GGA-PBE predicts that cubic ordered Na₀.₇₅Li₁.₂₅Se (#215) has a directionally averaged hole effective mass (harmonic mean) of 0.703 m₀, a Voigt–Reuss–Hill shear modulus of 10.18 GPa, an isotropic Young's modulus in the Voigt–Reuss–Hill (VRH) scheme of 27.34 GPa, a highest zone-center phonon frequency of the computed cell of 360.3 1/cm, a Hill-averaged Poisson ratio of 0.343 and a longitudinal sound speed in the polycrystalline material of 3.979 km s⁻¹.

GGA-PBE predicts that Cd6Hg2MgZnTe10 (Pm) (remark: doubtful: the gap is so narrow that the bands may be inverted) has a directionally averaged hole effective mass (harmonic mean) of 0.086 m₀.